Calculated properties

Calculations on Li4Mn3FeO8 in R-3m with r2SCAN+U yield an electron DOS mass m_de of 6.8 m_0, an effective density of states at the conduction band edge at room temperature of 4.4e+20 cm⁻³, an energy offset of the next same-spin conduction band of 0.12 eV, an energy distance to the bottom of the conduction band of opposite spin of 1.49 eV, a hole effective mass m_h* of 1.8 m_0 and a density of states effective mass of holes of 1.1 m_0.

With r2SCAN+U, we obtain for HfTaMoO₆ in P3̄1c, no. 163 an electron DOS mass m_de of 5.2 m_0, an effective density of states at the conduction band edge at room temperature of 3e+20 cm⁻³, an energy offset of the next same-spin conduction band of 0.00 eV, a hole effective mass m_h* of 13 m_0, a density of states effective mass of holes of 19 m_0 and a N_v at room temperature of 2e+21 cm⁻³.

With r2SCAN+rVV10, we obtain for Sr₃PbTe₄ in Pmmm, no. 47 an electron DOS mass m_de of 0.89 m_0, an effective density of states at the conduction band edge at room temperature of 2.1e+19 cm⁻³, an energy offset of the second conduction band from the first of 0.84 eV, a hole effective mass m_h* of 0.28 m_0, a density of states effective mass of holes of 1.1 m_0 and a N_v at room temperature of 2.9e+19 cm⁻³.

Calculations on bismuth nickel oxide (BiNiO₃) in P2₁/m, no. 11 with r2SCAN+U yield an electron DOS mass m_de of 5.3 m_0, an effective density of states at the conduction band edge at room temperature of 3e+20 cm⁻³, an energy offset of the next same-spin conduction band of 0.01 eV, a hole effective mass m_h* of 3.8 m_0, a density of states effective mass of holes of 6.8 m_0 and a N_v at room temperature of 4.5e+20 cm⁻³.

Calculations on FeIF₃ in P2₁/c, no. 14 with r2SCAN+U yield an electron DOS mass m_de of 14 m_0, an effective density of states at the conduction band edge at room temperature of 1.4e+21 cm⁻³, an energy offset of the next same-spin conduction band of 0.00 eV, a hole effective mass m_h* of 2.4 m_0, a density of states effective mass of holes of 2.5 m_0 and a N_v at room temperature of 1e+20 cm⁻³.

With r²SCAN, we obtain for K₃IrO₄ in I4/mmm, no. 139 an electron DOS mass m_de of 1.0 m_0, an effective density of states at the conduction band edge at room temperature of 2.7e+19 cm⁻³, an energy offset of the next same-spin conduction band of 4.39 eV, an energy distance to the bottom of the conduction band of opposite spin of 0.44 eV, a hole effective mass m_h* of 7.5 m_0 and a density of states effective mass of holes of 7.6 m_0.

Calculations on Sr₄CdF₁₀ in I4/m, no. 87 with r²SCAN yield an electron DOS mass m_de of 0.66 m_0, an effective density of states at the conduction band edge at room temperature of 1.3e+19 cm⁻³, an energy offset of the second conduction band from the first of 2.66 eV, a hole effective mass m_h* of 8.0 m_0, a density of states effective mass of holes of 17 m_0 and a N_v at room temperature of 1.7e+21 cm⁻³.

Calculations on Y(SeO3)Br in Pnma with r²SCAN yield an electron DOS mass m_de of 13 m_0, an effective density of states at the conduction band edge at room temperature of 1.2e+21 cm⁻³, an energy offset of the second conduction band from the first of 0.00 eV, a hole effective mass m_h* of 5.1 m_0, a density of states effective mass of holes of 10 m_0 and a N_v at room temperature of 8.2e+20 cm⁻³.

Calculations on NaScCl₄ in Pbcn, no. 60 with r2SCAN+rVV10 yield an electron DOS mass m_de of 13 m_0, an effective density of states at the conduction band edge at room temperature of 1.2e+21 cm⁻³, an energy offset of the second conduction band from the first of 0.00 eV, a hole effective mass m_h* of 6.5 m_0, a density of states effective mass of holes of 5.6 m_0 and a N_v at room temperature of 3.3e+20 cm⁻³.

Calculations on Ra₃In₂MoO₉ in P3̄m1, no. 164 with r²SCAN yield an electron DOS mass m_de of 8.4 m_0, an effective density of states at the conduction band edge at room temperature of 6.1e+20 cm⁻³, an energy offset of the second conduction band from the first of 0.13 eV, a hole effective mass m_h* of 3.0 m_0, a density of states effective mass of holes of 7.0 m_0 and a N_v at room temperature of 4.6e+20 cm⁻³.

With r²SCAN, we obtain for NdDyS₃ in Pnma, no. 62 an electron DOS mass m_de of 0.39 m_0, an effective density of states at the conduction band edge at room temperature of 6.1e+18 cm⁻³, an energy offset of the second conduction band from the first of 0.62 eV, a hole effective mass m_h* of 0.96 m_0, a density of states effective mass of holes of 1.8 m_0 and a N_v at room temperature of 6e+19 cm⁻³.

With r2SCAN+rVV10, we obtain for RbMg₂PuCl₈ in P1̄, no. 2 an electron DOS mass m_de of 14 m_0, an effective density of states at the conduction band edge at room temperature of 1.4e+21 cm⁻³, an energy offset of the next same-spin conduction band of 0.05 eV, an energy distance to the bottom of the conduction band of opposite spin of 1.62 eV, a density of states effective mass of holes of 20 m_0 and a N_v at room temperature of 2.2e+21 cm⁻³.